Mg2SnSiN4 (I-4), (100) surface, 11.8 Å film / r2SCAN+D3(BJ) / ionization energy 5.37 eV
ordered Ga0.2Al0.8Sb (Cm), Te_Sb (next to 4 Al), 1 out of 15 / r2SCAN / cell length a 7.553 Å / unit-cell parameter b 21.80 Å / lattice parameter c 4.410 Å / average bond length at the dopant site (4 nearest neighbors) 2.769 Å / change in average atomic volume 0.888 %